When an O atom (neighbours Ga at 1.84 Å (which has 4 O), Ga at 1.96 Å (5 O), In at 2.11 Å (5 O)) in amorphous In-Ga-Zn oxide (In:Ga:Zn = 1:4:1) (defect-free, quenched sample 3, 1 eV broadening, energy scale calibrated to ZnO's measured peak) is calculated with LAK with a full core hole on r2SCAN geometries (remark: not checked against measurements; a learned potential made the glass), the O K-edge absorption cross section at the 1st of 2 peaks is 0.93 Mb and the O K-edge absorption cross section at the 2nd of 2 peaks is 1.01 Mb.